{"compound": "(0001) face of alpha-quartz SiO2 bearing 9.7 geminal silanols per square nanometer", "system": "etch step (*O)2SiF2 + PF5(g) → (*O)SiF3 + *OPF4 (PF5 breaking the Si-O back bond), in-plane cell area of 1.44 nm²", "method": "transition-state theory on HSE06-D3(BJ)//r2SCAN+rVV10 with a ωB97M-V cluster correction", "remark": "r2SCAN+rVV10 missed its lab check on barriers", "base-10 logarithm of the reaction rate in s⁻¹ per unoccupied site, starting from the gaseous reactant at 1 Torr and 25 °C": -46.5, "base-10 logarithm of the reaction rate in s⁻¹ per unoccupied site, starting from the gaseous reactant at 1 Torr and 250 °C": -26.9, "base-10 logarithm of the reaction rate in s⁻¹ per unoccupied site, starting from the gaseous reactant at 1 Torr and 600 °C": -16.3, "log₁₀ of the surface reaction rate constant k (s⁻¹) from the adsorbed state at 25 °C": -41.4, "log₁₀ of the surface reaction rate constant k (s⁻¹) from the adsorbed state at 250 °C": -19.4, "log₁₀ of the surface reaction rate constant k (s⁻¹) from the adsorbed state at 600 °C": -7.8}